DFT results

Compound	Symmetry	System	Functional	ΔE_rxn for hydrolytic decomposition yielding H2S [eV per H₂O]
Cd2ZnSe2S	Cmc21	anion: S	r2SCAN+rVV10	0.40